According to r²SCAN+U, RuMnCuO₆ [C2/c] has a states at the Fermi level per eV per atom of its element (Cu 3d) of 0.043, a states at the Fermi level per eV per atom of its element (Mn 3d) of 0.037, a states at the Fermi level per eV per atom of its element (Ru 4d) of 0.43 and a states at the Fermi level per eV per atom of its element (O 2p) of 0.11.
According to r²SCAN, Mg₂SrGe [P4/nmm] has a states at the Fermi level per eV per atom of its element (Sr 4d) of 0.21, a states at the Fermi level per eV per atom of its element (Ge 4s) of 0.011 and a states at the Fermi level per eV per atom of its element (Ge 4p) of 0.042.
At the r²SCAN level, Pd₂Mg₄Y [P4₂/mnm] shows a states at the Fermi level per eV per atom of its element (Y 4d) of 1.02 and a states at the Fermi level per eV per atom of its element (Pd 4d) of 0.13.
According to r²SCAN, Sn₄CrMg [I4/mcm] has a states at the Fermi level per eV per atom of its element (Cr 3d) of 0.73, a states at the Fermi level per eV per atom of its element (Sn 5s) of 0.085 and a states at the Fermi level per eV per atom of its element (Sn 5p) of 0.43.
According to r²SCAN, Ca3CuSi3 [C2/m] has a states at the Fermi level per eV per atom of its element (Ca 3d) of 0.19, a states at the Fermi level per eV per atom of its element (Cu 3d) of 0.10 and a states at the Fermi level per eV per atom of its element (Si 3p) of 0.27.
At the r²SCAN level, AlGaTa₂ [Cmcm] shows a states at the Fermi level per eV per atom of its element (Ta 5d) of 0.68, a states at the Fermi level per eV per atom of its element (Ga 4s) of 0.015, a states at the Fermi level per eV per atom of its element (Ga 4p) of 0.18 and a states at the Fermi level per eV per atom of its element (Al 3p) of 0.067.
According to r²SCAN+rVV10, YAgTe2 [Amm2] has a states at the Fermi level per eV per atom of its element (Ag 4d) of 0.058, a states at the Fermi level per eV per atom of its element (Y 4d) of 0.21, a states at the Fermi level per eV per atom of its element (Te 5s) of 0.004 and a states at the Fermi level per eV per atom of its element (Te 5p) of 0.14.
At the r²SCAN level, Rh₄BaO₈ [R3̄m] shows a states at the Fermi level per eV per atom of its element (Ba 5d) of 0.022, a states at the Fermi level per eV per atom of its element (Rh 4d) of 0.64 and a states at the Fermi level per eV per atom of its element (O 2p) of 0.20.
At the r²SCAN level, RhNi₂Mg₈ [C2/m] shows a states at the Fermi level per eV per atom of its element (Ni 3d) of 0.48 and a states at the Fermi level per eV per atom of its element (Rh 4d) of 0.47.
According to r²SCAN, U₃MgCs₂O₁₂ [R3̄m] has a states at the Fermi level per eV per atom of its element (U 6d) of 0.014, a states at the Fermi level per eV per atom of its element (U 5f) of 0.41 and a states at the Fermi level per eV per atom of its element (O 2p) of 0.64.
According to r²SCAN, Nb2Se2S [P21/m] has a states at the Fermi level per eV per atom of its element (Nb 4d) of 0.70, a states at the Fermi level per eV per atom of its element (Se 4p) of 0.16 and a states at the Fermi level per eV per atom of its element (S 3p) of 0.072.
At the r²SCAN level, AuCa₂Ge₂ [C2/m] shows a states at the Fermi level per eV per atom of its element (Ca 3d) of 0.22, a states at the Fermi level per eV per atom of its element (Au 5d) of 0.091, a states at the Fermi level per eV per atom of its element (Ge 4s) of 0.014 and a states at the Fermi level per eV per atom of its element (Ge 4p) of 0.38.
According to r²SCAN, ZrHf₅N₆ [C2/m] has a states at the Fermi level per eV per atom of its element (Hf 5d) of 0.43, a states at the Fermi level per eV per atom of its element (Zr 4d) of 0.60 and a states at the Fermi level per eV per atom of its element (N 2p) of 0.10.
According to r²SCAN, FeMoY [R3̄m] has a states at the Fermi level per eV per atom of its element (Y 4d) of 0.73, a states at the Fermi level per eV per atom of its element (Mo 4d) of 0.85 and a states at the Fermi level per eV per atom of its element (Fe 3d) of 0.62.
According to r²SCAN, La6PdZn5 [Cmmm] has a states at the Fermi level per eV per atom of its element (La 5d) of 1.34, a states at the Fermi level per eV per atom of its element (La 4f) of 0.13, a states at the Fermi level per eV per atom of its element (Pd 4d) of 0.22 and a states at the Fermi level per eV per atom of its element (Zn 3d) of 0.020.
At the r²SCAN level, In₂ZrLa [P4/mmm] shows a states at the Fermi level per eV per atom of its element (La 5d) of 0.75, a states at the Fermi level per eV per atom of its element (La 4f) of 0.15, a states at the Fermi level per eV per atom of its element (Zr 4d) of 1.42, a states at the Fermi level per eV per atom of its element (In 5s) of 0.035 and a states at the Fermi level per eV per atom of its element (In 5p) of 0.28.